First-principles data

Zr2ON2 (C2/m), Sc_Zr defect
functional: r2SCAN, against HSE06's band edges
acceptor energy level EA measured from the top of the valence band: 0.26 eV
distance of the deepest charge transition level from the closer band edge: 0.26 eV